First-principles data

When Ni3Si (Pm-3m) is measured, the density is 7.91 g/cm³ (X-ray).
Task: estimate the r2SCAN result for Ni3Si (Fm-3m).
Answer: crystal density 8.078 g/cc, mean NN distance 2.389 Å, lattice parameter a 5.516 Å and average nearest-neighbor distance at the 8-coordinate Ni site 2.389 Å

Q: What does PET-OMat-S (machine-learned potential) give for MnCr4AgSe8 (F-43m)?
A: The lowest ω_opt(Γ) (< 0 if imaginary) is 81.11 cm⁻¹.

Q: What does LDA+SOC give for 1T-VTe2 (P-3m1) (-1.5% biaxial strain in the (0001) plane)?
A: The density of states within about 0.2 eV of the Fermi energy is 0.899 states/eV per atom, the largest local spin magnetic moment μ_spin is 0.346 Bohr magnetons and the maximum absolute m_orb over all atomic sites is 0.000 Bohr magnetons.

Task: estimate the r2SCAN result for ZrKCs2OF5 (I4mm).
Answer: calculated Eg 5.60 eV

Q: What does r2SCAN give for TaV2C2 (Immm) (on the lattice of ZrV2C2)?
A: The mean NN distance is 2.073 Å and the average nearest-neighbor distance at the 4-coordinate Ta site is 2.246 Å.

Task: estimate the AM05 result for YBO2Se (Cmc2_1) ([010] axis strained uniaxially by +2.4%).
Answer: energy difference ΔE with respect to the unstrained lattice 2.107 meV/atom and applied uniaxial stress (σ > 0 for tension) 1.441 GPa

Q: What does HSE06 give for arsenopyrite-type IrN2 ([010] axis strained uniaxially by +0.5%)?
A: The CBM effective mass is 1.43 m_0.

Q: What does r2SCAN give for Ga2CoIr2FeZr2 (P-4m2) (remark: doubtful)?
A: The formation energy from the elements is -0.59 eV atom⁻¹.

Task: estimate the r2SCAN result for LaCr2AlO6 (R3) (remark: not the ground state).
Answer: G_VRH 97.64 GPa, VRH-averaged elastic modulus E 251.4 GPa, elastic constant C11 344.9 GPa, elastic constant C12 142.5 GPa, elastic constant C13 124.5 GPa and elastic constant C33 304.3 GPa

Q: What does HSE06 give for BiGaAu6 (Pmm2)?
A: The density of states within about 0.2 eV of the Fermi energy is 0.232 states/eV per atom.

Q: What does PBEsol+DMFT give for InPd6Mn (I4mm)?
A: The largest persistent d-electron local moment in the paramagnet is 4.138 Bohr magnetons and the largest equal-time local magnetic moment of any d shell is 4.215 Bohr magnetons.

Task: estimate the MS2 result for RuGe (P63/mmc) (started as NiAs type) (remark: doubtful).
Answer: average vF 2.092 10⁵ m/s